CdZn3S2Se2 [Pmm2, No. 25]
functional: HSE12s
mean electron effective mass: 0.16 electron masses

NiPbTeO6 [P312, No. 149]
functional: GGA-PBEsol
volume: 13.1 Å³ per atom

K2ZrTiO6 [Cm, No. 8]
functional: HSE
volume: 13.4 Å³ per atom

CaSrSc4O8 [P-31m, No. 162]
functional: HSE
calculated smallest direct gap: 4.904 eV